DFT results

monoclinic AlB4N3As2 in Cm (at 2 GPa) was studied in r2SCAN+D3(BJ), where its longest B–X distance (X = first-shell neighbor) equals 1.514 Å and its volume change equals -5.728 %. Within LDA, hcp Ir in P63/mmc is found to have a DOS near EF (about ±0.2 eV) of 1.165 states/eV per atom and an average band velocity magnitude at EF of 5.401 10⁵ m/s. Within PW91, hexagonal Pb2KAsF2 in P-6m2 (at 2 GPa) is found to have a calculated smallest direct gap of 1.073 eV. Within rVV10+U, orthorhombic Hf2LaKO6 in Amm2 is found to have a calculated smallest direct gap of 3.686 eV. Within PBE+D3(BJ), monoclinic InAgCl4 in C2/m (-1.5% biaxial strain in the (100) plane) is found to have an a-axis lattice constant of 11.96 Å, a b-axis lattice constant of 3.762 Å, a c lattice constant of 6.712 Å, a volumetric mass density of 4.097 g/cm³, an avg. NN distance rNN of 2.556 Å and a d_min(In–first shell) of 2.473 Å. CaIrO3-type Ga2O3 in Cmcm was studied in GFN1-xTB (tight binding), where its relative energy vs. the C2/m polymorph equals 351.8 meV/atom. trigonal Mo3WSe3Te5 in P3m1 (+3.38% shear strain between [1-100] and [0001]) was studied in HSE06@PBE, where its calculated energy gap equals 1.00 eV. cubic LaAlO3 was studied in r²SCAN (remark: doubtful), where its hole effective mass (harmonic mean over directions) equals 0.913 m0. Within PBE, FeCoNi2B2 in Fmm2 (+2.4% uniaxial strain along [010]) is found to have a DOS near EF (about ±0.2 eV) of 0.872 states/eV per atom, a spin polarisation in the vicinity of the Fermi level of -34.56 % and a maximum local spin moment of 1.986 Bohr magnetons. Al2PBi in P3m1 (+2.4% biaxial strain in the (11-20) plane) was studied in SevenNet-0 (machine-learned potential), where its total energy per atom referenced to zero strain equals 7.439 meV/atom and its direction-averaged in-plane stress σip (positive for tension) equals 1.873 GPa. trigonal Cd2SSe in P3m1 was studied in PBE+D3(BJ), where its average volume per atom equals 26.7 Å^3/atom. Within MACE-MPA-0 (machine-learned potential), PdPtSi2 in P21/m is found to have a bulk modulus B of 164 GPa.